| Compound | Symmetry | Functional | Density [g/cm³] | Mean distance to the nearest neighbour [Å] | Lattice constant a [Å] | Lattice constant b [Å] | Shortest distance from Cu to another atom [Å] | experimental value |
|---|---|---|---|---|---|---|---|---|
| Cu2Te | Imm2 | GGA-PBE | 6.548 | 2.525 | 4.341 | 6.718 | 2.519 | Cu2Te (phase not stated): density 7.27 g/cm³ |